First-principles data

Q: What does r2SCAN+rVV10 give for a rearranged model of F-containing a-HfO₂ with HF adsorbed at an areal density of 0.8 nm⁻² (periodic surface cell, 1.20 nm² in area) (remark: from a provisional projection; one patch of a glass that a learned potential made)?
A: The average ICOHP of the F-Hf bonds for added F coordinated to 2 Hf is -4.07 eV and the mean F-Hf bond order (ICOBI) for added F bonded to 2 Hf is 0.41.